PBEsol gives SrGa5 in P6/mmm (remark: without LO-TO splitting) a top optical phonon of 182 cm⁻¹. Stillinger-Weber (force field) predicts that Hg2ZnSe3 in P3m1 has a volume of 26.2 Å³ per atom. PBEsol predicts that tetragonal Rh4Zn3Al in I4/mmm, No. 139 has a calculated band gap of 0.00 eV. PBEsol gives Na2HgSiSeTe3 in Cm a density of 5.105 g/cm³, a mean distance to the nearest neighbour of 2.601 Å, a lattice constant a of 8.246 Å, a lattice constant b of 8.619 Å, a lattice constant c of 7.168 Å and a β of the conventional cell of 109.9 °. r²SCAN predicts that tetragonal TiTaNb2Ge2 in P4mm, No. 99 (remark: without LO-TO splitting) has a top optical phonon of 322 cm⁻¹. PBEsol gives monoclinic V4Ni in C2/m, No. 12 (remark: without LO-TO splitting) a top optical phonon of 298 cm⁻¹. r²SCAN predicts that CdZn2S3 in I-4m2 (+1.5% biaxial strain in the (001) plane) has a volume of 21.6 Å³ per atom. MACE-MPA-0 (machine-learned potential) predicts that rhombohedral ordered Ga0.6Al0.4P0.4Sb0.6 in R3m, No. 160 has a bulk modulus of 62 GPa. AM05 gives tetragonal Hf5Cd in P4/mmm, No. 123 (+1% uniaxial strain along [100]) a volume of 21.3 Å³ per atom. OFR2 predicts that cubic VCu3 in Pm-3m, No. 221 has a volume of 12.4 Å³ per atom. B1WC gives cubic ordered Mg0.75Hg0.25Te in P-43m, No. 215 (at 6 GPa) a calculated smallest direct gap of 2.248 eV. r²SCAN gives InAlTe3 in R3c a density of 5.864 g/cm³, a mean distance to the nearest neighbour of 2.806 Å, a lattice constant a of 7.257 Å, a lattice constant c of 19.54 Å and a mean distance from the Te site to its 4 nearest neighbours of 2.905 Å.